Calculated properties

We ran LDA on r2SCAN+rVV10 geometries on the 180° (10-10) domain wall in wurtzite GaN containing a V_Ga–O_N defect complex (zigzag IDB*, defect charge -2 e, positions (0.333, 0.667, 0) and (-0.333, 0.333, 0) in fractions of the non-polar parent unit cell, 1 defect/99 Å² of domain wall, wall constrained to stay flat while moving) (remark: not checked against measurements; uncorrected for its images' field, which can attract the wall) and found that its maximum cumulative energy rise as the domain wall passes the defect, easier direction is 4.175 eV and its overall DW propagation barrier across the defect site (harder direction) is 4.239 eV.

When a substitutional Cl impurity (Cl_C) in cubic diamond (C) (charge state +2, 1 unpaired electron, free-carrier scattering neglected) is calculated with PBEsol (partly with r2SCAN force constants) + T-matrix and Boltzmann transport (remark: the same calculation in r2SCAN missed its lab check on dopants that give free carriers; leaves out scattering by the defect's spin or reorientation; from a small supercell, whose images affect the defect strongly; the force constants are rough), the critical defect density nc for a 10% loss of lattice thermal conductivity (LTC) at 300 K is 1e+18 cm⁻³ and the critical defect density nc for a 50% loss of lattice thermal conductivity (LTC) at 300 K is 1.4e+19 cm⁻³.

When an O atom (bonded to 1 Ga and 3 Zn; 2.74 Å from the defect) at an O vacancy holding one H (charge +1; as H on metal; the missing O was bonded to 2 In and 2 Zn; nearest metals Zn at 1.9 Å, In at 2.0 Å, In at 2.4 Å, Zn at 2.5 Å and Zn at 3.8 Å) in InGaZnO4 in the amorphous phase is calculated with HSE06 on r2SCAN geometries (remark: such values missed their lab check; a learned potential made the glass; the sign means little, as η is near 1), the ¹⁷O C_Q is 3.78 MHz.

When the thermal ALD cycle CoCl2 → purge → SiHCl3 → purge → H2 → purge for CoSi on the Co/Si-terminated (100) surface of CoSi (doses: 10 Pa for 2 s then 100 Pa for 10 s then 100 Pa for 10 s, with 5 s purges) is calculated with a mean-field microkinetic model on optB88-vdW//rev-vdW-DF2 (worse than guessing on published processes) (remark: this model missed its lab check; growth from the precursor alone may be false; some by-products' volatility is assumed; no growth of CoSi; that may be false, as this functional puts deposition too far uphill), the net GPC (Co, 100 °C) is 0.00 atoms/nm² and the net GPC (Si, 100 °C) is 0.00 atoms/nm².

When decomposition of adsorbed Al(CH3)Cl2 to adsorbed AlCl2 and adsorbed CH3 on Al/Ir-terminated IrAl(110) is calculated with r2SCAN+rVV10//rev-vdW-DF2 (remark: this method puts whole depositions too far uphill), the reaction energy for separately adsorbed reactants and products is -0.20 eV.

When the reaction Al(N(CH3)3)* → Al* + N(CH3)3* on Ir(111) is calculated with r2SCAN+rVV10//rev-vdW-DF2 (remark: the same calculation in rev-vdW-DF2 missed its lab check), the barrier height from the adsorbed reactant to the transition state is 1.53 eV.

We ran DFT-r2SCAN on manganese atom in place of scandium at the Σ5 [001](310) symmetric tilt grain boundary in L12 Al3Sc (area per solute atom of 1.06 nm²) (remark: not checked against measurements) and found that its Rice-Wang change in cleavage work per impurity atom (negative when embrittling), impurity at its minimum-energy site on either cleaved surface is -0.25 eV, its ΔW_sep per unit area with the solute on its preferred fracture surface, at the most stable site is -0.04 J/m2 and its ΔE_seg,surf vs substitutional site in bulk Al3Sc, most stable site on either fracture surface, negative if bound is -0.65 eV.

When a Pt dopant on a Ga site (Pt_Ga) in GaN (spin magnetic moments of 2 and 3 μB in charge states +1 and 0, respectively) is calculated with DD-r2SCAN (remark: such values missed their lab check), the free-to-bound emission linewidth at 0 K (electron capture in charge state +1) is 0.41 eV and the emission FWHM at 0 K for hole capture in charge state 0 is 0.36 eV.

We ran ωB97M(2) with measured sublimation enthalpies and rev-vdW-DF2's formation energy of the solid on the reaction NbCp(CO)4(g) + Si2Cl6(g) + 23/6 H2(g) → NbSi2(s) + 5/3 CH3CCH(g) + 4 CO(g) + 6 HCl(g) (remark: the same calculation in ωB97M-V missed its lab check) and found that its ΔHr at 298 K is 6.97 eV.

When an O atom (bonded to 3 In and 1 Zn; 3.36 Å from the defect) at interstitial H (charge -1; as H on metal; nearest metals In at 1.8 Å, In at 2.3 Å, In at 2.4 Å, Zn at 2.7 Å and In at 3.4 Å) in a-InGaZnO (In:Ga:Zn = 5:1:3) is calculated with DFT-r2SCAN (remark: not checked against measurements; a learned potential made the glass; usually not the lowest form at this charge; includes a lasting rearrangement of the glass; without the cell's charged background, about 0.2 eV higher per unit of positive charge; with the core hole its sign may differ), the initial-state ΔBE(O 1s) vs. the O mean in the defect-free film is -0.16 eV and the initial-state ΔBE(O 1s) vs. the same atom without the defect is -0.26 eV.

When SiCl3N(CH3)2* → SiCl2N(CH3)2* + Cl* on the Si-terminated Mo3Si(110) surface is calculated with r2SCAN+rVV10//rev-vdW-DF2 (remark: the same calculation in rev-vdW-DF2 missed its lab check), the transition-state energy relative to the gas-phase reactant is -0.39 eV.

When the Cu vacancy at the 1/2⟨110⟩ edge dislocation in Cu in Fm-3m (Burgers vector 1/2⟨110⟩, line along ⟨112⟩, glide plane (111), one defect per 8.7 Å of line) is calculated with DFT-PBEsol (remark: the same calculation in r2SCAN missed its lab check), the dislocation binding energy Eb (Eb > 0 means attraction) is 0.34 eV.